Simulation summary

| Compound | Space group | Case | Theory | Remark | Surface energy [J/m2] |
|---|---|---|---|---|---|
| cubic FeVTa2 | Fm-3m | (110) face, thickness t = 4.3 Å | MS0 | doubtful: it includes the strain energy of another functional's geometry | 2.73 |
| monoclinic HgPb2S2I2 | C2/m | (010) face, thickness t = 6.6 Å | hybrid DFT (HSE06) | - | 0.23 |
| rhombohedral AlYCO | R-3m | (11-20) face, thickness t = 5.2 Å | DFT (LDA) | doubtful: it includes the strain energy of another functional's geometry | 2.18 |
| orthorhombic Pt3Si | Pnma | (100) face, thickness t = 11.0 Å | DFT-PBEsol | - | 1.96 |
| monoclinic WScN3 | P21/m | (010) face, thickness t = 5.2 Å | DFT-PBEsol | - | 1.60 |
| hexagonal CoRu2 | P-6m2 | (11-20) face, thickness t = 5.3 Å | PET-OMat-S (machine-learned potential) | - | 2.90 |
| monoclinic Ga4N2PAs | Cm | (010) face, thickness t = 5.3 Å | MACE-MPA-0 (machine-learned potential) | - | 0.45 |
| Pt2Pd8Sn | C2/m | (001) surface, 17.8 Å film | r²SCAN+rVV10 | - | 2.41 |
| tetragonal Al4PdSi | I41/amd | (110) face, thickness t = 10.5 Å | DFT (r2SCAN) | - | 1.15 |
| AuCu3Al2 | I41/amd | (001) surface, 17.2 Å film | BEEF-vdW | doubtful: it includes the strain energy of another functional's geometry | 1.61 |
| monoclinic Al4Cu3Ir4Mo | C2 | (100) face, thickness t = 12.2 Å | DFT-PBEsol | - | 2.39 |
| tetragonal NiRhMg4 | P4/mmm | (110) face, thickness t = 11.0 Å | hybrid DFT (HSE06) | doubtful: it includes the strain energy of another functional's geometry | 1.26 |
| SrZnSn2 | P21/m | (010) surface, 4.5 Å film | hybrid DFT (HSE06) | doubtful: it includes the strain energy of another functional's geometry | 0.61 |
| MoPt | P4/mmm | (101) surface, 4.5 Å film | hybrid DFT (HSE06) | doubtful: it includes the strain energy of another functional's geometry | 2.30 |
| monoclinic Pd2Te2SeS | P21 | (100) face, thickness t = 12.2 Å | BEEF-vdW | doubtful: it includes the strain energy of another functional's geometry | 0.32 |
| tetragonal AuRuTa | I4mm | (110) face, thickness t = 9.3 Å | LAK | doubtful: it includes the strain energy of another functional's geometry | 1.72 |